First-principles data

crystal  case  theory  remark  minimum S–O bond length [Å]  d_max(S–O) [Å]  internuclear distance of the sulfur-carbon bond [Å]  height along the surface normal, measured from the adsorbate-free slab's topmost heavy atom [Å]
pristine W(110)  S atom (bonded to 3 O and C) of intact adsorbed MeSO3H, 0.88 nm⁻² coverage  r²SCAN+rVV10  at best metastable, as a reacted form is lower  1.42  1.55  1.76  3.5